amorphous gallium zinc oxide with an atomic Ga:Zn ratio of 5:1, Ga atom (bonded to 4 O; 3.39 Å from the defect) at an O vacancy holding two H (charge 0; as two H on metals; the missing O was bonded to 3 Ga; nearest metals Ga at 1.7 Å, Ga at 1.9 Å, Ga at 2.3 Å, Ga at 3.3 Å and Ga at 3.4 Å); r²SCAN (remark: such values missed their lab check; a learned potential made the glass; the sign means little, as η is near 1); quadrupole coupling C_Q of ⁷¹Ga -15.4 MHz; field-gradient asymmetry η 0.92
As adatom on bare GaAs(110); rev-vdW-DF2 (remark: not checked against measurements); adsorption energy from the free atom (negative if bound) -2.102 eV
CH3CH2OH* → CH3CH2O* + H* on Ir(111) precovered with 2.9 CH2CHCH2/nm², cell cross-section 1.03 nm^2; RPBE//rev-vdW-DF2 (remark: it binds differently on the clean surface); energy of the transition state less that on the clean surface, both relative to the gas 0.76 eV
W (Im-3m, cubic), ordered Ga-for-W substitution (1 per 16 W sites), W15Ga (Pm-3m), neutral cell; r²SCAN; mean lattice constant a (of the host's cell) 3.161 Å
baddeleyite-type HfO2, Ta-for-Hf substitution next to a N-for-O substitution (Ta(Hf)–N(O)), at the O site with 3 Hf neighbors (average distance 2.08 Å), spin moment 0 μB in the +2 charge state and 1 μB in the +1 charge state; DD-r2SCAN (remark: one charge is never the lowest (negative U); a lower electronic state was found; one vibration describes it poorly; such values missed their lab check); Huang Rhys factor (charge +2, from the geometry of charge +1) 32; effective phonon energy (charge +2, along the +2/+1 configuration coordinate) 67 meV; Huang Rhys factor (charge +1, from the geometry of charge +2) 98; effective phonon energy (charge +1, along the +2/+1 configuration coordinate) 39 meV
α-Al2O3 (R-3c), Ge on Al's site next to La on Al's site, charge +2, spin 1/2, about C1 symmetry, nucleus: O with 4 Al at 1.86 to 1.98 Å, 2.57 Å from the atom with the most spin; DD-PBE0 on HSE06 geometries; isotropic ¹⁷O hyperfine coupling a -4.02 MHz; axial ¹⁷O hyperfine coupling b (A∥ = a + 2b) -4.64 MHz; quadrupole coupling eQVzz/h of ¹⁷O 2.19 MHz; net spin on the atom (in its Voronoi cell) 0.024 electrons
otherwise clean AlN(11-20) surface, reaction H2O(g) + Cl* → OH* + HCl(g) (exchange with a surface group; the molecule's H atom bonds to the surface group's Cl atom, and the rest of the molecule stays on the surface) at a surface Al atom, H on an adjacent N atom, 1.07 nm² surface cell; r2SCAN+rVV10; change in the cell's outward dipole (after the step, with any gaseous product gone, from the surface before the step) 0.10 e Å
a 3-atom Sb cluster on bare wurtzite ZnO(10-10), lowest form found, unreacted with the surface; rev-vdW-DF2 (remark: the same calculation in r2SCAN+rVV10 missed its lab check); binding energy per atom against isolated adatoms (positive if bound) 0.83 eV; energy to detach one atom as an isolated adatom 0.86 eV; binding energy per atom against free atoms (positive if bound) 2.75 eV
OCH3-terminated α-cristobalite SiO2(101) (4.9 OCH3/nm²), surface O atom (bonded to H and Si; donating an H bond to N; 1.2 Å below the adsorbate-free surface's top heavy atom) beside reacted NH3 (split into CH5N (with CH3 from the slab, with no bond to the surface) and H (on O)), surface concentration Γ = 0.61 nm⁻²; r2SCAN ΔSCF on r2SCAN+rVV10 geometries (remark: its lab check passed, but had no case like this; other products may be lower); core-level O 1s binding energy (from the vacuum level of the adsorbate-free surface, calibrated to one measured line) 536.04 eV; core-level O 1s binding-energy shift (relative to the substrate's own line) -0.81 eV; initial-state part of the O 1s shift (relative to the substrate's own line) -0.95 eV; final-state (screening) part of the O 1s shift (relative to the substrate's own line) 0.14 eV
amorphous Ta2O5 with 4.7 OH groups/nm², O atom (in C6H19N3OTa; bonded to H and Ta; accepting an H bond from O, donating an H bond to O) of the adsorbed product of the step O-Ta(NMe2)4* + H2O → O-Ta(NMe2)3(OH)* + HNMe2 (earlier: Ta(NMe2)5 binds at O-H and loses NMe2 as HNMe2), surface concentration Γ = 0.79 nm⁻²; r2SCAN ΔSCF on r2SCAN+rVV10 geometries (remark: not checked against measurements; one small patch, and a learned potential made the glass; the surface is metastable, as it has a lower form; the product may have lower forms); core-level O 1s binding-energy shift (relative to O bonded to 2 H in gaseous H2O) -3.92 eV; initial-state part of the O 1s shift (relative to O bonded to 2 H in gaseous H2O) -0.48 eV; final-state (screening) part of the O 1s shift (relative to O bonded to 2 H in gaseous H2O) -3.44 eV
hafnium zirconium oxide (HfZrO4) (Pc, monoclinic), Mg-for-Hf substitution next to a C-for-O substitution (Mg(Hf)–C(O)), polar orthorhombic phase, Hf and Zr in alternate (001) planes, charge +1, spin 1/2, on the O site with 2 Hf and 1 Zr at a mean 2.11 Å, about C1 symmetry, nucleus: Mg with 6 O at 1.95 to 2.31 Å and 1 C at 2.23 Å, part of the defect, 2.23 Å from the atom with the most spin; r2SCAN on HSE06 geometries (remark: this charge is never the stable one; the isotropic part lacks core polarization); isotropic ²⁵Mg hyperfine coupling a 1.21 MHz; axial ²⁵Mg hyperfine coupling b (A∥ = a + 2b) -0.63 MHz
acetylacetone (enol) adsorbed on bare β-Si3N4(10-10), 0.76 intact molecules per nm²; r2SCAN+rVV10 (remark: at best metastable, as a reacted form is lower in r2SCAN+rVV10; a bond of the surface opens); shortest bond from adsorbate C to surface Si 1.89 Å; shortest bond from adsorbate O to surface Si 1.64 Å; largest change in C-O bond length on adsorption 0.138 Å; largest change in C-C bond length on adsorption 0.136 Å; largest change in O-H bond length on adsorption -0.071 Å
reaction Hf(cyclo[C(CH2)CHCHCHCH])(MeCp)* → Hf(MeCp)* + cyclo[C(CH2)CHCHCHCH]* on Si-terminated HfSi(210) (axes b < c < a); optB88-vdW//rev-vdW-DF2 (remark: this method puts whole depositions too far uphill; an adsorbate's ring lies on the surface, and has nearly left its metal); reaction energy (each species adsorbed separately) 0.39 eV
clean platinum (111) surface, ordered monolayer of the phosphonic acid C8H19O3P (R-PO(OH)2 → RPO3H* + ½ H2, R = octyl), 3.75 molecules/nm², 1 per cell; r2SCAN+rVV10 on rev-vdW-DF2 geometries (remark: not checked against measurements); reaction energy per molecule (from the uncoated surface and the gas, negative if favourable) -1.67 eV; work function of the uncoated surface 5.84 eV
Ta diffusion along the coincidence interface of Ru(0001) with Ta-terminated WC-type TaN(0001), 16:13 supercell match, relative rotation 13.9°, with the strain (2.2% and 2.2%) applied to TaN; RPBE (remark: the same calculation in r2SCAN missed its lab check; an idealized interface; metastable, as the host can rebuild around the defect); energy of the pair of substitutional Ta and a vacancy on Ru sites above the most stable state of Ta there 1.31 eV
La2O3(0001) (hexagonal, bare surface), reaction LaCl3(CO)2* + 3 H* (on O) → La vacancy holding 3 H + LaCl3(CO)2(g) at a top La atom (originally bonded to 6 O), 1.20 nm^2 surface supercell; ωB97M-V//r2SCAN+rVV10 (remark: not checked against measurements; a state may be metastable; the last uptake includes an O atom's return to its site); desorption energy of the etch product 4.71 eV